Computed values

Crystal & Symmetry & System & Method & Result & measured \\
\hline
Ag2In4Ni2BiSb3 & #5 & - & r2SCAN & density of states within about 0.4 eV of the Fermi energy 0.440 states/eV per atom & - \\
Sr2CaAu3Si6 & #12 & - & optB86b-vdW & density of states within about 0.4 eV of the Fermi energy 0.278 states/eV per atom & - \\
Ca2Zn4B4ON & Cmmm & - & r2SCAN & density of states within about 0.4 eV of the Fermi energy 0.218 states/eV per atom & - \\
Ti6CN5 & #164 & - & mBEEF & density of states within about 0.4 eV of the Fermi energy 0.372 states/eV per atom & - \\
Ta2NbN3 & #46 & - & OFR2 & density of states within about 0.4 eV of the Fermi energy 0.124 states/eV per atom & - \\
Sr2LaFe2RuO9 & #164 & - & LDA+U & density of states within about 0.4 eV of the Fermi energy 0.522 states/eV per atom; spin polarization around the Fermi energy 26.55 %; max. atomic spin moment ms 4.149 μB & - \\
TiVMoTe6 & #8 & - & HSE06 & density of states within about 0.4 eV of the Fermi energy 0.368 states/eV per atom & - \\
MoAl5 & #167 & - & PBEsol & density of states within about 0.4 eV of the Fermi energy 0.273 states/eV per atom & - \\
Pt4S2Se5Te & #156 & +0.5% (0001) biaxial strain & sX-LDA & density of states within about 0.4 eV of the Fermi energy 0.236 states/eV per atom & - \\
Mn3B4 & Immm & - & r2SCAN & density of states within about 0.4 eV of the Fermi energy 0.302 states/eV per atom; spin polarization around the Fermi energy 3.10 %; frequency of the highest optical mode at Γ in the computed cell 882.0 1/cm; max. atomic spin moment ms 2.526 μB & ordered moment = 0.44 μB (orthorhombic, for Mn, 4.2 K, Mn II site) \\
MoB2 & #194 & lattice fixed to that of CrB2 & rSCAN & density of states within about 0.4 eV of the Fermi energy 0.196 states/eV per atom & - \\
AgBrCl & #10 & - & r2SCAN-L & density of states within about 0.4 eV of the Fermi energy 0.686 states/eV per atom & - \\